Computed values

Task: estimate the HSE06 on r2SCAN geometries result for an O atom (neighbours In at 2.01 Å (which has 5 O), In at 2.08 Å (5 O), In at 2.09 Å (5 O); 2.44 Å from the defect) at an O vacancy (charge +2; the missing O was bonded to 3 In; nearest metals In at 2.1 Å, In at 2.2 Å, In at 2.4 Å, In at 2.8 Å and In at 3.3 Å) in amorphous In2O3 (remark: such values missed their lab check; a learned potential made the glass).
Answer: electric quadrupole coupling constant C_Q of the O-17 nucleus 6.81 MHz and electric-field-gradient (EFG) asymmetry η 0.34

Q: What does r2SCAN give for an O vacancy with added 2 F near the interface of amorphous HfO2 on amorphous InGa3Zn2O8 (2.5 Å into the amorphous InGa3Zn2O8 from interface 1) (remark: one site in one model; includes a wider rearrangement of the stack; a lower structure may be missing; not checked against measurements)?
A: The binding energy, positive = bound, referenced to 2 separate F interstitial atoms 5.4 Å into the amorphous InGa$_3$Zn$_2$O$_8$, at E$_F$ = E$_V$(a-InGa$_3$Zn$_2$O$_8$) is 1.98 eV.

Q: What does r2SCAN+rVV10//rev-vdW-DF2 give for the reaction PH* → H* + P* on Mo/Si-terminated tetragonal MoSi$_2$(110) (remark: not checked against measurements)?
A: The ΔE$_{rxn}$ (species adsorbed separately) is -0.68 eV.

Q: What does HSE06 give for substitutional cadmium on the tin site in rutile SnO$_2$ in P4$_2$/mnm (overall spin moment 1 μB when the defect charge is -1, 0 μB when it is -2) (remark: such energies were too low in their lab check)?
A: The vertical photoluminescence energy for electron capture at charge -1 is 0.91 eV, the vertical electron photoionization energy of the defect in charge state -2 is 2.18 eV, the vertical transition energy for radiative hole capture, initial charge state -2 is 0.68 eV and the vertical optical transition energy for hole ionization at q = -1 is 1.95 eV.

Q: What does harmonic transition-state theory on RPBE//rev-vdW-DF2 give for the reaction Ti(N(CH3)2)3(Cp)* → Ti(CH3NCH2)(N(CH3)2)2(Cp)* + H* on Si-terminated C54-TiSi2(111) precovered with 17.6 Ti per nm² (A = 1.82 nm²) (remark: the program warned about an electronic state; may be too fast, as any rise to the separated fragments isn't counted)?
A: The log10 of the probability of reaction per surface impingement from the gas at 300 °C is -2.2.

Q: What does PBEsol on HSE06 geometries give for an interstitial titanium atom in diamond-cubic Ge (at the measured lattice, charge +1, spin 3/2, about Td symmetry, nucleus: Ge with 4 Ge at 2.44 to 2.52 Å and 1 Ti at 2.88 Å, 2.88 Å from the atom with the most spin, mean of 6 alike)?
A: The spin-up minus spin-down electron count in the atom's Voronoi cell is 0.100 electrons.

Task: estimate the r2SCAN + Landauer transport result for Si solute at the Σ5(001) twist GB in bcc W (occupying W lattice sites, 1.0 solutes per nm²) (remark: this method missed its lab check on pure metals' clean boundaries; may not be converged).
Answer: solute-induced increase in specific grain boundary resistance -0.21 fΩ m², area-specific resistance 1.81 fΩ m², mean probability of electron backscattering at the interface 61.5 % and area-normalized Landauer conductance 0.3404 ×10¹⁵ S/m²

Q: What does HSE06 give for an interstitial fluorine atom paired with substitutional cadmium on the gallium site in alpha-GaN (charge -1, spin 1/2, about C1 symmetry, nucleus: Cd with 4 N at 2.15 to 2.52 Å and 1 F at 2.37 Å, part of the defect, 2.52 Å from the atom with the most spin) (remark: the isotropic part lacks core polarization)?
A: The A$_{iso}$(¹¹¹Cd) is 198 MHz and the b(¹¹¹Cd) [A∥ = a + 2b] is -21.9 MHz.

Task: estimate the result of a mean-field microkinetic model on r2SCAN+rVV10//rev-vdW-DF2 (worse than guessing on published processes) for thermal ALD of CuAl on Al/Cu-terminated η2-CuAl(001) (axes b < c < a) from Cu(hfac)(cod), then Al(C2H5)3 (doses: 10 Pa for 2 s then 100 Pa for 10 s, with 5 s purges, cod: 1,5-cyclooctadiene, hfac: hexafluoroacetylacetonate) (remark: this model missed its lab check; the precursor already loosens a ligand as it lands; the model has no sink for the precursor's carbon, so any that stays limits growth; saturation is unsure, as dense layers rebuild the surface; no growth of CuAl, with solid C favoured; that may be false, as this functional puts deposition too far uphill; the co-reactant alone keeps depositing its own metal).
Answer: net Al deposition per ALD cycle at 400 °C 0.0055 atoms/nm² and net Cu deposition per ALD cycle at 400 °C 0.00 atoms/nm²

Q: What does PBEsol give for the band of the rock of CH3 bonded to Si (mixed with the antisymmetric Si-C stretch of CH3 bonded to Si; the 3rd highest in wavenumber of 3 such; 3 modes per cell) at the reacting site after the step SiMe3(NMe2) → SiMe3* + NMe2* on bare GaAs(110) surface with no adsorbates (simulation cell of 1.4 nm²) (remark: not checked against measurements; the product may have lower forms)?
A: The infrared band strength per cell for out-of-plane polarisation is 0.2 km/mol.

Task: estimate the transition-state theory with Eckart tunneling on ωB97M-V//ωB97X-D3(BJ) result for the gas-phase ligand exchange SnCl2 + Si(CH3)3(N(CH3)2) → Sn(N(CH3)2)Cl + SiCl(CH3)3 (remark: not checked against measurements).
Answer: common logarithm of the limiting high-pressure reaction probability per collision at 100 °C -14.8, common logarithm of the limiting high-pressure reaction probability per collision at 200 °C -13.3, common logarithm of the limiting high-pressure reaction probability per collision at 300 °C -12.2 and common logarithm of the limiting high-pressure reaction probability per collision at 400 °C -11.4

Q: What does PBE0-D3(BJ) on r2SCAN+rVV10 geometries give for one Kr atom in vitreous GeSe$_2$ (lowest-energy site in one cell, centered 3.57 Å from the nearest atom of the pristine glass, shortest contact Kr–Se 3.72 Å) (remark: not checked against measurements; a learned potential made the glass)?
A: The insertion energy (from the gas phase, negative when bound) is -0.29 eV.

Q: What does HSE06 give for substitutional titanium on the magnesium site paired with substitutional scandium on the magnesium site in MgO in Fm$\bar{3}$m (charge 0, spin 3/2, about C2v symmetry, nucleus: Sc with 6 O at 2.12 to 2.22 Å, part of the defect, 2.71 Å from the atom with the most spin)?
A: The spin-up minus spin-down electron count in the atom's Voronoi cell is 0.465 electrons, the net s-electron spin within the atom's projector augmented-wave sphere is 0.009 electrons, the net p-electron spin within the atom's projector augmented-wave sphere is 0.015 electrons and the d-orbital spin population in the atom's PAW sphere is 0.439 electrons.

Task: estimate the PBE0-D3(BJ)/SMD//B3LYP-D4 result for H$_2$O$_2$-mediated oxidation of the Si–Si bond of Si(OH)$_3$-Si(SiH$_3$)$_2$GeH$_3$ (a molecular model of SiGe) in water (extra explicit H2O: 3, etchant: 1 mol/L, path: alternative to lowest found, mechanism: multistep oxidation) (remark: this method missed its lab check).
Answer: ΔG‡ at 25 °C (maximum rise in G from the reactants or any prior minimum) 89.6 kJ mol⁻¹

Task: estimate the r2SCAN result for a Ga atom (bonded to 4 O; 3.24 Å from the defect) at interstitial H (charge +1; as a hydroxyl; nearest metals In at 2.5 Å, Zn at 2.5 Å, Zn at 2.8 Å, In at 2.9 Å and In at 3.0 Å) in amorphous In-Ga-Zn-O (In:Ga:Zn = 3:2:1) (remark: such values missed their lab check; a learned potential made the glass).
Answer: C_Q(⁷¹Ga) 13.1 MHz and electric-field-gradient (EFG) asymmetry η 0.86

Task: estimate the r2SCAN+rVV10 result for an M-phase (P21/c) HfO$_2$ (010) film with 5 layers of metal ions and vacuum on both sides (clean surface) (remark: not checked against measurements; the k-mesh can miss a band edge).
Answer: mean ionization potential (IP) of the top and bottom surfaces 8.22 eV and E$_{ea}$ averaged over the two sides 4.31 eV

Task: estimate the PBEsol result for the band of the bend of CH bonded to two C and Hf (mixed with the C-C stretch of CH bonded to two C and Hf; the 3rd highest in wavenumber of 6 such; 4 modes per cell) at the reacting site after the step O-H* + HfCp2Cl2 → O-Hf(C5H5)2Cl* + HCl on α-cristobalite SiO2(101) with 4.9 single silanols per nm² (1.6 nm² cell) (remark: not checked against measurements; the product may have lower forms).
Answer: infrared band strength per cell for out-of-plane polarisation 5.6 km/mol

Task: estimate the HSE06-D3(BJ)//r2SCAN+rVV10 result for the reaction N-H* + Y(MeCp)3 → N-Y(MeCp)2* + MeCpH (first ligand exchange) on β-Si$_3$N$_4$(0001) (NH$_2$: 6.0/nm², NH: 6.0/nm²) (simulation cell of area 1.50 nm²) (remark: not checked against measurements).
Answer: binding energy of the reactant to the surface (negative if bound) -1.16 eV, energy of the separated products relative to the separated reactants 0.39 eV, reaction energy from separated reactants to separated products at the most favorable site found 0.15 eV, ΔE$_{rxn}$ from separated reactants to products still adsorbed on the surface -0.15 eV and volatile by-product desorption energy 0.54 eV

Task: estimate the r2SCAN on r2SCAN+rVV10 geometries result for a surface Ir atom (bonded to 9 Ir, and to Cl of the adsorbate; 1.2 Å below the adsorbate-free surface's top heavy atom; one of 3 alike) beside reacted SiMe2Cl2 (split into C2H6ClSi (on Ir and O) and Cl (on Ir)) on Ir(111) surface with a 1/4 ML (2×2) oxygen overlayer in fcc hollow sites (surface coverage 0.98 nm⁻²) (remark: other products may be lower).
Answer: Ir Bader charge (ground state) 0.07 e, Bader charge on Ir in the core-hole state, including the charge of the hole -0.09 e and initial-state ΔBE(Ir 4f7/2) range across like atoms (max − min) 0.18 eV

Q: What does HSE06 give for La on Al's site next to a vacancy of O in α-Al2O3 in R-3c (charge +1, spin 1/2, about C1 symmetry, nucleus: Al with 5 O at 1.81 to 1.96 Å, with the most spin)?
A: The quadrupole coupling constant C$_Q$(²⁷Al) is 2.81 MHz, the EFG asymmetry (V$_{xx}$ − V$_{yy}$)/V$_{zz}$ is 0.80, the spin-up minus spin-down electron count in the atom's Voronoi cell is 0.259 electrons, the net s-electron spin within the atom's projector augmented-wave sphere is 0.026 electrons, the net p-electron spin within the atom's projector augmented-wave sphere is 0.041 electrons and the d-orbital spin population in the atom's PAW sphere is 0.015 electrons.

Q: What does r2SCAN+rVV10 give for the etch step F2(g) → F (on a further Ge and a further Si) + F (on the site's neighbour Si), with the surface's Ge-Si parted (the first reaction of F2 near the Ge-Si dimer bond of (*Ge)(*Si)(*SiF)GeF) on Si0.5Ge0.5(100)-(2×1), with one F on each dimer atom (at a site with one Ge that starts bonded to F at 1.75, Si at 2.40, Si at 2.47 and Ge at 2.44 Å, 1.22 nm² cell) (remark: its k-points omit Γ, so the gap may be too wide; one random arrangement of the alloy)?
A: The calculated gap between the highest occupied and lowest unoccupied levels of the thin slab before reaction, including surface states is 1.41 eV and the calculated post-reaction thin-slab bandgap (products adsorbed, surface states included) is 1.22 eV.

Q: What does rev-vdW-DF2 give for CH$_2$C* dissociation to CHC* + H* on the RuAl(110) surface exposing both Al and Ru (remark: this method missed its lab check)?
A: The E$_a$ from the adsorbed reactant is 0.77 eV.

Task: estimate the HSE06 ΔSCF on r2SCAN geometries result for an O atom (neighbours Zn at 2.01 Å (which has 4 O), In at 2.09 Å (5 O), In at 2.14 Å (6 O), Zn at 2.16 Å (3 O); 2.92 Å from the defect) at an O vacancy with one H 2.8 Å away (charge -1; as H on metal; the missing O was bonded to 2 Ga and 2 Zn; the metals nearest to the vacant site are Ga at 1.5 Å, Ga at 1.6 Å, Zn at 2.5 Å, Zn at 2.8 Å and Ga at 3.6 Å) in InGaZnO$_4$ in a low-density amorphous state at 5.24 g/cm³ (remark: not checked against measurements; a learned potential made the glass; metals trap two of the electrons, and in HSE06 such forms are almost never as stable as charge +1; without the cell's charged background, about 0.2 eV higher per unit of positive charge).
Answer: ΔBE(O 1s) relative to the O mean in the defect-free film -0.55 eV

Task: estimate the HISS result for Si-on-Ga substitution near the Si$_3$N$_4$/polar Al$_{0.25}$Ga$_{0.75}$N interfaces (5.8 Å into the Al0.25Ga0.75N from interface 1, the metal face, (0001), of Al0.25Ga0.75N against Si3N4, at a site bonded to 4 N, Fermi level at the VBM of Al0.25Ga0.75N, against Si and α-Ga) (remark: one site in one model; a hybrid's energy for a metal is a doubtful reference; not checked against measurements).
Answer: E^f (q = +1) -3.85 eV